When gaseous MnCp(CO)(PF3) (name: carbonyl(cyclopentadienyl)(trifluorophosphine)manganese) is calculated with ωB97X-D3(BJ) (remark: a ground state's spin is unsure), the Hirshfeld spin population on the carbonyl ligand is 0.08 and the Hirshfeld spin population on the trifluorophosphine ligand is 0.04.